DFT results

DFT (r2SCAN) run on BaPtInGe2 (I4mm, No. 107) finished: ρ = 8.378 g/cm3, mean nearest-neighbour distance = 2.769 Å, cell parameter a = 4.689 Å, c-axis length = 10.68 Å, average distance from In to its 5 nearest neighbors = 2.831 Å
DFT (r2SCAN) run on Zr8TeSe2S (P2/m), 2 + 2 superlattice finished: ρ = 6.524 g/cm3, mean nearest-neighbour distance = 2.769 Å, cell parameter a = 6.102 Å, lattice constant b = 3.521 Å, c-axis length = 24.81 Å, conventional-cell β = 90.00 degrees
hybrid DFT (HSE06) run on SrLiCuO2 (P-4m2, No. 115), (2,2) superlattice finished: ρ = 4.417 g/cm3, mean nearest-neighbour distance = 1.949 Å, cell parameter a = 5.382 Å, c-axis length = 9.868 Å, average distance from Cu to its 2 nearest neighbors = 1.843 Å, average distance from Li to its 2 nearest neighbors = 1.808 Å
DFT (r2SCAN) run on HfTiGe (P4/mbm, No. 127), (1,1) superlattice finished: ρ = 9.335 g/cm3, mean nearest-neighbour distance = 2.661 Å, cell parameter a = 6.405 Å, c-axis length = 5.186 Å, average distance from Hf to its 15 nearest neighbors = 3.124 Å, average distance from Ti to its 15 nearest neighbors = 3.115 Å
DFT (r2SCAN) run on La2Pd2Ga4SiGe (Pmn21, No. 31), (2,2) superlattice (remark: doubtful: the cells may differ in a second way, such as a distortion that only some of them made, so their differences needn't come from the stated change) finished: ρ = 7.471 g/cm3, mean nearest-neighbour distance = 2.655 Å, cell parameter a = 4.272 Å, lattice constant b = 8.514 Å, c-axis length = 10.63 Å, average distance from Si to its 5 nearest neighbors = 2.513 Å
DFT (r2SCAN) run on Ag2AuIn (P3m1, No. 156) finished: ρ = 11.65 g/cm3, mean nearest-neighbour distance = 2.907 Å, cell parameter a = 3.033 Å, c-axis length = 9.436 Å, average distance from In to its 12 nearest neighbors = 3.010 Å
DFT (r2SCAN) run on Nb4Cr2IrRh (P4/mmm, No. 123), (2,2) superlattice finished: ρ = 10.44 g/cm3, mean nearest-neighbour distance = 2.681 Å, cell parameter a = 3.115 Å, c-axis length = 25.26 Å, average distance from Rh to its 14 nearest neighbors = 2.920 Å, average distance from Ir to its 14 nearest neighbors = 2.929 Å
DFT-PBEsol run on Fe2CoNi2Ir7 (Cmm2), 2 + 2 superlattice finished: ρ = 17.81 g/cm3, mean nearest-neighbour distance = 2.550 Å, cell parameter a = 5.250 Å, lattice constant b = 15.65 Å, c-axis length = 7.412 Å, average distance from Fe to its 12 nearest neighbors = 2.596 Å
DFT (r2SCAN) run on Li2TaNbFe2Sn2 (Pmn21, No. 31), (2,2) superlattice finished: ρ = 9.252 g/cm3, mean nearest-neighbour distance = 2.640 Å, cell parameter a = 4.323 Å, lattice constant b = 8.647 Å, c-axis length = 6.115 Å, average distance from Nb to its 8 nearest neighbors = 2.649 Å
DFT (r2SCAN) run on In2Al2N3As (P3m1, No. 156) finished: ρ = 5.296 g/cm3, mean nearest-neighbour distance = 2.027 Å, cell parameter a = 3.534 Å, c-axis length = 11.61 Å, average Al nearest-neighbor distance = 1.861 Å
DFT (r2SCAN) run on TaNb2Mo3 (Cmmm, No. 65) finished: ρ = 10.86 g/cm3, mean nearest-neighbour distance = 2.785 Å, cell parameter a = 4.553 Å, lattice constant b = 13.66 Å, c-axis length = 3.220 Å, average distance from Ta to its 8 nearest neighbors = 2.790 Å
DFT-PBEsol run on V2FeRu (P4/mmm), 1 + 1 superlattice finished: ρ = 8.642 g/cm3, mean nearest-neighbour distance = 2.528 Å, cell parameter a = 4.117 Å, c-axis length = 2.934 Å, average distance from Ru to its 8 nearest neighbors = 2.528 Å, average distance from Fe to its 8 nearest neighbors = 2.528 Å
DFT (r2SCAN) run on HgAsP (I212121, No. 24) finished: ρ = 6.982 g/cm3, mean nearest-neighbour distance = 2.427 Å, cell parameter a = 4.672 Å, lattice constant b = 7.629 Å, c-axis length = 8.179 Å, average distance from Hg to its 4 nearest neighbors = 2.702 Å
DFT (r2SCAN) run on SrAuPb2 (Cmcm, No. 63) finished: ρ = 9.467 g/cm3, mean nearest-neighbour distance = 3.017 Å, cell parameter a = 4.832 Å, lattice constant b = 20.86 Å, c-axis length = 4.867 Å, average distance from Pb to its 3 nearest neighbors = 2.903 Å
hybrid DFT (HSE06) run on Cu2AlInBr8 (C2, No. 5), (2,2) superlattice finished: ρ = 3.736 g/cm3, mean nearest-neighbour distance = 2.413 Å, cell parameter a = 8.663 Å, lattice constant b = 10.73 Å, c-axis length = 17.37 Å, conventional-cell β = 90.12 degrees
DFT-PBEsol run on VAu2 (Immm, No. 71) finished: ρ = 15.52 g/cm3, mean nearest-neighbour distance = 2.747 Å, cell parameter a = 3.170 Å, lattice constant b = 3.566 Å, c-axis length = 8.421 Å, average distance from Au to its 12 nearest neighbors = 2.845 Å